Computed values

compound	space group	system	theory	remark	result
hydroxylated (0001) surface of hexagonal La₂O₃ with 10.0 OH groups per nm²	-	surface O atom (bonded to 3 La, and to Zr of the adsorbate; 0.3 Å below the adsorbate-free surface's top heavy atom) beside the adsorbed product of the step O-Zr(NEtMe)3* + H2O → O-Zr(NEtMe)2(OH)* + HNEtMe (earlier: Zr(NEtMe)4 binds at O-H and loses NEtMe as HNEtMe), adsorption density 0.83 nm⁻²	PBEsol ΔSCF on r²SCAN+rVV10 geometries	its lab check passed, but had no case like this; one of several forms of this termination; the surface is metastable, as it has a lower form; the product may have lower forms; a little less sure, as it converged slowly	O 1s binding energy (referenced to the vacuum level of the adsorbate-free surface, calibrated to one measured line) 533.31 eV
elementary step *CH₂C(CH₂)NH → *CH₂C(CH₂)N + *H on the Ni/Si-terminated (010) facet of NiSi in the cell setting with b < a < c	-	-	RPBE//rev-vdW-DF2	-	transition-state energy relative to the adsorbed reactant 1.17 eV
OH/H-terminated GaAs(110) (one OH on each surface Ga, one H on each surface As)	-	band of the bend of OH bonded to Ga (the higher in wavenumber of 2 such; 2 modes per cell) at the reacting site after the step O-H* + MoO2Cl2 → O-MoO2Cl* + HCl, 1.4 nm² surface cell	rev-vdW-DF2	not checked against measurements; the product may have lower forms	surface-normal component of the infrared intensity per cell 12 km/mol
β-Si₃N₄(0001) functionalized with NH₂ at 6.0/nm² and NH at 6.0/nm²	-	band of the Si-N stretch of NH bonded to Hf and Si (mixed with the twist of NH2 bonded to Hf and Si; one mode per cell) at the reacting site after the step N-H* + N-Hf(NH2)3* → (N)2Hf(NH2)2* + NH3 (earlier: HfCl4 binds at N-H and loses Cl as HCl, then NH3 replaces the grafted group's Cl with NH2, releasing HCl (three times)), 1.5 nm² surface cell	rev-vdW-DF2	not checked against measurements; the product may have lower forms	surface-normal component of the infrared intensity per cell 100 km/mol
amorphous indium gallium zinc oxide with an atomic ratio of In:Ga:Zn = 5:1:6	-	O atom (bonded to 3 In and 1 Zn at 1.97 to 2.21 Å), defect-free, melt-quenched sample 7	r2SCAN	such values missed their lab check; a learned potential made the glass; the sign means little, as η is near 1	¹⁷O quadrupole coupling constant (C_Q) -1.68 MHz; quadrupolar asymmetry parameter ηQ 0.98
bare Si(100), with buckled dimers (p(2×2))	-	reaction CoCp2 → Co(C5H5)* + C5H5* (dissociative adsorption), 1.18 nm² cell	HSE06-D3(BJ)//r²SCAN+rVV10	not checked against measurements	adsorption energy before reaction (negative if bound) -2.31 eV; ΔE_rxn from the separated reactants to the product, at the most favourable site found -2.66 eV
monoclinic HfO2	P21/c	Ti on Hf's site next to interstitial N, charge 0, spin 1/2, about C1 symmetry, nucleus: Ti with 7 O at 1.94 to 2.54 Å and 1 N at 2.04 Å, part of the defect, 2.04 Å from the atom with the most spin	HSE06	not checked against measurements; this charge is never the stable one	CQ(⁴⁷Ti) 39.6 MHz; electric field gradient asymmetry parameter 0.49
ZrB₂	P6/mmm, No. 191	Sb diffusion by exchange with a vacancy, Zr-substitutional, in a pair with V_Zr, rich limits at Δμi = 0 or zero vacancy formation energy, whichever is reached first, without other compounds	optB86b-vdW on r²SCAN geometries	the same calculation in r2SCAN missed its lab check; may not be converged with the cell's size; an upper bound; diffusion in real samples may be far faster	Q with thermal equilibrium vacancies (Zr-rich limit) 9.69 eV; Q with thermal equilibrium vacancies (B-rich limit) 6.53 eV
atomic O on the N-terminated ε-TaN(10-11) surface	-	lowest-energy site at a coverage of 1.2 O/nm²	rev-vdW-DF2	this method missed its lab check on pure metals	E_ads(O) vs. H₂O(g) − H₂(g) (exothermic if < 0) -2.32 eV
Si–O bond cleavage in Si(OSiH₃)F₂-OSiH₃ (a cluster model of SiO₂) by F⁻ in aqueous solution	-	microsolvated by 2 extra waters, 1 mol/L etchant, associative route	r²SCAN-D4/SMD//B3LYP-D4	this method missed its lab check	overall free-energy barrier ΔG‡ (25 °C, largest climb from the reactants or any earlier minimum) 52.0 kJ/mol; log10 of the Eyring rate constant per bond (s⁻¹) at 25 °C and 1 M etchant 3.7
the reactant complex of the gas-phase protolysis Hf(CH3O)2Cl2 + CH3OH → Hf(CH3O)3Cl + HCl	-	singlet	ωB97X-D3(BJ)	-	length of the Hf–Cl bond that is cleaved in the reaction 2.42 Å; Mayer bond order (MBO) of the Hf–Cl bond cleaved during the reaction 0.88; length of the H–O bond that is cleaved in the reaction 0.97 Å; Mayer bond order (MBO) of the H–O bond cleaved during the reaction 0.93; Hf-O internuclear distance for the bond formed in going from reactants to products 2.32 Å; Mayer bond order (MBO) of the Hf–O bond created during the reaction 0.31
the aqueous cleavage of the Si-N bond of Si(NH2)F2-NHSiH3 (a cluster model of silicon nitride) by water (helped by NH3)	-	3 further explicit waters, etchant at 1 mol/L, associative path	ωB97M-V/SMD//B3LYP-D4	this method missed its lab check; ωB97M-V's Si-N barriers are far below those from measured etch rates	overall free-energy barrier ΔG‡ (25 °C, largest climb from the reactants or any earlier minimum) 41.3 kJ/mol; log10 of the Eyring rate constant per bond (s⁻¹) at 25 °C and 1 M etchant 5.6; base-10 logarithm of the second-order rate constant per bond in L/(mol·s) from the Eyring equation at 25 °C and infinite dilution 5.6
Ga₇AlAs₈	F4̄3m, No. 216	Cr atom occupying an Al lattice site, alloy with an ordered atomic arrangement	r2SCAN	-	closest chromium–arsenic distance, charge state +1 2.41 Å; displacement of Cr from the lattice site in charge state +1 0.03 Å; closest chromium–arsenic distance, charge state 0 2.45 Å; displacement of Cr from the lattice site in charge state 0 0.03 Å; closest chromium–arsenic distance, charge state -1 2.46 Å; displacement of Cr from the lattice site in charge state -1 0.01 Å
amorphous In-Ga-Zn oxide (In:Ga:Zn = 2:3:1)	-	Ga atom (with a share of the trapped electrons; neighbours O at 1.85, 1.94 and 2.00 Å; nearest metal Ga at 2.47 Å; 0.93 Å from the defect) at an O vacancy (charge 0; the missing O was bonded to 2 Ga and 1 Zn; nearest metals Ga at 0.9 Å, Ga at 2.0 Å, Zn at 2.2 Å, Zn at 2.9 Å and Ga at 3.2 Å)	r²SCAN ΔSCF	not checked against measurements; a learned potential made the glass; includes a lasting rearrangement of the glass	Ga 2p BE shift vs. mean Ga BE of the defect-free film -0.09 eV
amorphous indium gallium zinc oxide with an atomic ratio of In:Ga:Zn = 1:1:4	-	O atom (bonded to 2 In and 2 Zn; 3.31 Å from the defect) at an O vacancy holding two H (charge +2; as one H on metal and a hydroxyl; the missing O was bonded to 2 In and 2 Zn; nearest metals In at 1.9 Å, Zn at 2.1 Å, Zn at 2.2 Å, Ga at 3.1 Å and In at 3.2 Å)	r2SCAN	such values missed their lab check; a learned potential made the glass	¹⁷O quadrupole coupling constant (C_Q) -2.16 MHz; quadrupolar asymmetry parameter ηQ 0.30
gas-phase dissociative electron attachment e⁻ + SiF₃(hmds) → SiF₃ + hmds⁻	-	hmds: bis(trimethylsilyl)amido	ωB97M-V//ωB97X-D3(BJ)	not checked against measurements	thermochemical onset at 0 K 2.85 eV